Simulation summary

According to r2SCAN molecular dynamics, the recoil ejection of Si from the surface of CH3-functionalized amorphous SiO2 (4.1 Si-CH3 per nm²) (kick along the outward normal to the Si atom, which has 4 Si-O bonds to the surface and lies 5.60 Å below the highest atom, 1.45 nm² cell at 0 K, one trajectory after a recoil of 28.22 eV) (remark: a learned potential made the glass) has a magnetic moment within the Si's atomic spheres (at 3.97 fs) of 0.00 μB, a magnetic moment within the Si's atomic spheres (at 8.38 fs) of 0.18 μB, a magnetic moment within the Si's atomic spheres (at 12.32 fs) of 0.27 μB, a magnetic moment within the Si's atomic spheres (at 17.44 fs) of 0.05 μB, a magnetic moment within the Si's atomic spheres (at 23.29 fs) of 0.01 μB and a magnetic moment within the Si's atomic spheres (at 30.13 fs) of 0.00 μB.